| crystal | case | method | remark | result |
|---|---|---|---|---|
| diamond-cubic germanium | gallium-nitrogen pair (GaGe–NGe), in its lowest form at each charge | HSE06 | - | ΔE^f (q = 0, hydrostatic, ΔV/V_0 = -1.5%) -185 meV; ΔE^f (q = 0, hydrostatic, ΔV/V_0 = +1.5%) 176 meV; formation energy relative to the unstrained crystal at -2% biaxial strain in the (001) plane, most stable orientation, defect charge 0 -342 meV; formation energy relative to the unstrained crystal at +2% biaxial strain in the (001) plane, most stable orientation, defect charge 0 287 meV; formation enthalpy change of the defect in charge state 0 with uniaxial loading along [110] to -1% strain, preferred orientation -81 meV; formation enthalpy change of the defect in charge state 0 with uniaxial loading along [110] to +1% strain, preferred orientation 72 meV |
| baddeleyite (zirconia) | scandium-hydrogen pair (Sc_Zr–H_i), in its lowest form at each charge | HSE06 | the pair may not be bound; not checked against measurements | change in defect formation energy at -1.5% volumetric strain under hydrostatic deformation, charge state -2, Fermi level at the VBM 87 meV; change in defect formation energy at +1.5% volumetric strain under hydrostatic deformation, charge state -2, Fermi level at the VBM -47 meV; formation energy at +2% (001) biaxial strain relative to the unstrained crystal, charge state -2, Fermi level at the valence band maximum -249 meV; ΔE^f (q = -2, E_F = E_v, σ ∥ [100], ε = -1%) 122 meV; ΔE^f (q = -2, E_F = E_v, σ ∥ [100], ε = +1%) -113 meV |